Within DFT-PBE, ordered Ta₀.₅Nb₀.₅C (P4/mmm) is found to have a ΔH_mix relative to TaC (Fm3̄m) and NbC (Fm3̄m) of -0.613 meV atom⁻¹. ordered Ta₀.₇₅Nb₀.₂₅C (Pm3̄m) was studied in DFT-PBEsol (remark: doubtful: it includes the strain energy of another functional's geometry), where its ΔH_mix relative to TaC (Fm3̄m) and NbC (Fm3̄m) equals -2.359 meV atom⁻¹.